{"formula": "wurtzite-type GaN with zinc substituted on 8.33% and silicon on 8.33% of the cation sites", "case": "(0001) film at +2% biaxial strain, one quasi-random Ga40Zn4Si4N48 cell", "xc": "PBEsol", "remark": "not checked against measurements", "ε_⊥^S (static, E ⊥ c)": 11.19, "ε_∥(0) for E ∥ c at fixed strain": 11.88}
{"formula": "wurtzite AlN with Mg on 8.33% of the cation sites and Si on 8.33% of the cation sites", "case": "(0001) film at +3% biaxial strain, one quasi-random Al40Mg4Si4N48 cell", "xc": "r2SCAN", "remark": "not checked against measurements", "ε_⊥^S (static, E ⊥ c)": 8.64, "ε_∥(0) for E ∥ c at fixed strain": 9.94}
{"formula": "wz-AlN with a cation-site Sc concentration of 27.1%", "case": "(0001) film at +1% biaxial strain, one quasi-random Al35Sc13N48 cell", "xc": "PBEsol", "remark": "not checked against measurements", "ε_⊥^S (static, E ⊥ c)": 9.82, "ε_∥(0) for E ∥ c at fixed strain": 13.73}
{"formula": "wurtzite AlN with Sb on 33.3% of the cation sites", "case": "stress-free, one quasi-random Al32Sb16N48 cell", "xc": "LDA", "remark": "the gap is narrow, which makes responses unsure; linear only in small fields", "ε_⊥^S (static, E ⊥ c)": 33.31, "ε_∥(0) for E ∥ c at fixed strain": 32.61}
{"formula": "Ce-doped wurtzite Zn0.67Mg0.33O with Ce on 2.08% of cation sites and charge-compensating vacancies on 2.08% of cation sites", "case": "stress-free, one quasi-random Zn30Mg16CeO48 cell", "xc": "LDA", "remark": "not checked against measurements", "ε_⊥^S (static, E ⊥ c)": 9.03, "ε_∥(0) for E ∥ c at fixed strain": 9.31}
{"formula": "wz-Al0.75Sc0.25N with a cation-site Gd concentration of 8.33%", "case": "stress-free, one quasi-random Al32Sc12Gd4N48 cell", "xc": "r2SCAN", "ε_⊥^S (static, E ⊥ c)": 9.87, "ε_∥(0) for E ∥ c at fixed strain": 13.37}
{"formula": "wurtzite GaN with Y on 33.3% of the cation sites", "case": "(0001) film at -3% biaxial strain, one quasi-random Ga32Y16N48 cell", "xc": "r2SCAN", "remark": "not checked against measurements", "ε_⊥^S (static, E ⊥ c)": 11.56, "ε_∥(0) for E ∥ c at fixed strain": 13.40}
{"formula": "wz-AlN with a cation-site Sc concentration of 25%", "case": "(0001) film at -2% biaxial strain, one quasi-random Al36Sc12N48 cell", "xc": "r²SCAN+rVV10", "remark": "not checked against measurements", "ε_⊥^S (static, E ⊥ c)": 8.83, "ε_∥(0) for E ∥ c at fixed strain": 10.96}
{"formula": "wurtzite-type AlN with zinc substituted on 8.33% and silicon on 8.33% of the cation sites", "case": "(0001) film at +1% biaxial strain, one quasi-random Al40Zn4Si4N48 cell", "xc": "r²SCAN+rVV10", "remark": "not checked against measurements", "ε_⊥^S (static, E ⊥ c)": 8.33, "ε_∥(0) for E ∥ c at fixed strain": 9.73}
{"formula": "wurtzite GaN with Sc on 25% of the cation sites", "case": "(0001) film at +2% biaxial strain, one quasi-random Ga36Sc12N48 cell", "xc": "r²SCAN+rVV10", "remark": "not checked against measurements", "ε_⊥^S (static, E ⊥ c)": 10.91, "ε_∥(0) for E ∥ c at fixed strain": 13.70}
{"formula": "wurtzite AlN with Zn on 16.7% of the cation sites and Ti on 16.7% of the cation sites", "case": "stress-free, one quasi-random Al32Zn8Ti8N48 cell", "xc": "r2SCAN", "ε_⊥^S (static, E ⊥ c)": 9.94, "ε_∥(0) for E ∥ c at fixed strain": 12.35}
{"formula": "wz-AlN with a cation-site Sc concentration of 20.8%", "case": "stress-free, one quasi-random Al38Sc10N48 cell", "xc": "LDA", "ε_⊥^S (static, E ⊥ c)": 9.18, "ε_∥(0) for E ∥ c at fixed strain": 11.89}
{"formula": "wurtzite-type GaN containing O at 6.25% of anion sites and charge-balancing cation vacancies at 2.08% of cation sites", "case": "stress-free, Ga47N45O3 cell", "xc": "r²SCAN+rVV10", "remark": "not checked against measurements", "ε_⊥^S (static, E ⊥ c)": 9.34, "ε_∥(0) for E ∥ c at fixed strain": 10.49}
{"formula": "wurtzite AlN with Sr on 8.33% of the cation sites and Si on 8.33% of the cation sites", "case": "stress-free, one quasi-random Al40Sr4Si4N48 cell", "xc": "r²SCAN+rVV10", "ε_⊥^S (static, E ⊥ c)": 8.74, "ε_∥(0) for E ∥ c at fixed strain": 10.84}
{"formula": "wurtzite-type GaN with magnesium substituted on 16.7% and hafnium on 16.7% of the cation sites", "case": "(0001) film at +2% biaxial strain, one quasi-random Ga32Mg8Hf8N48 cell", "xc": "PBEsol", "remark": "not checked against measurements", "ε_⊥^S (static, E ⊥ c)": 11.35, "ε_∥(0) for E ∥ c at fixed strain": 14.56}
{"formula": "wz-ZnO with a cation-site Mg concentration of 16.7%", "case": "(0001) film at +3% biaxial strain, one quasi-random Zn40Mg8O48 cell", "xc": "LDA", "remark": "not checked against measurements", "ε_⊥^S (static, E ⊥ c)": 8.86, "ε_∥(0) for E ∥ c at fixed strain": 10.23}
{"formula": "wz-Al0.67Sc0.33N with a cation-site Y concentration of 8.33%", "case": "(0001) film at -2% biaxial strain, one quasi-random Al28Sc16Y4N48 cell", "xc": "LDA", "remark": "not checked against measurements", "ε_⊥^S (static, E ⊥ c)": 10.40, "ε_∥(0) for E ∥ c at fixed strain": 13.46}
{"formula": "wz-AlN with a cation-site Dy concentration of 8.33%", "case": "stress-free, one quasi-random Al44Dy4N48 cell", "xc": "HSE06", "ε_⊥^S (static, E ⊥ c)": 8.37, "ε_∥(0) for E ∥ c at fixed strain": 10.18}
{"formula": "wurtzite ZnO:Li (8.33% of cation sites) with compensating O vacancies (4.17% of O sites)", "case": "stress-free, one quasi-random Zn44Li4O46 cell", "xc": "LDA", "remark": "not checked against measurements", "ε_⊥^S (static, E ⊥ c)": 8.84, "ε_∥(0) for E ∥ c at fixed strain": 9.71}
{"formula": "wz-Al0.67Sc0.33N with a cation-site Lu concentration of 2.08%", "case": "stress-free, one quasi-random Al31Sc16LuN48 cell", "xc": "r²SCAN+rVV10", "ε_⊥^S (static, E ⊥ c)": 9.51, "ε_∥(0) for E ∥ c at fixed strain": 13.04}
{"formula": "wz-AlN with a cation-site In concentration of 25%", "case": "stress-free, one quasi-random Al36In12N48 cell", "xc": "HSE06", "ε_⊥^S (static, E ⊥ c)": 8.61, "ε_∥(0) for E ∥ c at fixed strain": 10.00}
{"formula": "wz-AlN with a cation-site Lu concentration of 16.7%", "case": "(0001) film at -3% biaxial strain, one quasi-random Al40Lu8N48 cell", "xc": "r2SCAN", "remark": "not checked against measurements", "ε_⊥^S (static, E ⊥ c)": 8.32, "ε_∥(0) for E ∥ c at fixed strain": 9.86}
{"formula": "wurtzite GaN with Zn on 12.5% of the cation sites and W on 4.17% of the cation sites", "case": "stress-free, one quasi-random Ga40Zn6W2N48 cell", "xc": "r²SCAN+rVV10", "remark": "not checked against measurements", "ε_⊥^S (static, E ⊥ c)": 10.78, "ε_∥(0) for E ∥ c at fixed strain": 12.58}
{"formula": "w-AlN:(Be,O) with Be substituting 8.33% of cations and O substituting 8.33% of anions", "case": "stress-free, one quasi-random Al44Be4N44O4 cell", "xc": "r2SCAN", "ε_⊥^S (static, E ⊥ c)": 7.84, "ε_∥(0) for E ∥ c at fixed strain": 9.13}